When SiCl4 adsorbed on F-bearing α-quartz SiO2(0001) (9.7 F per nm²) (coverage 0.70 per nm², intact) is calculated with r²SCAN+rVV10, the net Bader charge on the adsorbate is 0.03 e and the vacuum level shift on adsorption is -0.05 eV.